Calculated properties

| crystal | space group | case | theory | remark | energy relative to the ordered Cc structure [meV/atom] |
|---|---|---|---|---|---|
| Cu2SiSe3 | Cm | Imm2 order | LDA | doubtful: it includes the strain energy of another functional's geometry | 4.490 |
| Cu2SiS3 | Imm2 | - | PBEsol | - | 9.141 |
| monoclinic Ta3WAs4 | Pm | - | MACE-MPA-0 (machine-learned potential) | - | 1.958 |
| monoclinic AlGaSSe2 | Cm | Cm order with 71% unlike pairs | vdW-DF3-opt1 | doubtful: it includes the strain energy of another functional's geometry | -0.067 |
| CuInSeS | C2 | P1 order with 50% unlike pairs | HISS | doubtful: it includes the strain energy of another functional's geometry | 86.94 |
| triclinic HgZnSeTe | P1 | P1 order with 58% unlike pairs | HSE06 | - | 7.845 |
| Zn2SnAs3 | Cm | Imm2 order | HSE06 | doubtful: it includes the strain energy of another functional's geometry | 0.665 |
| monoclinic Hg3SeTe2 | Cm | Cm order | Stillinger-Weber (force field) | - | 3.316 |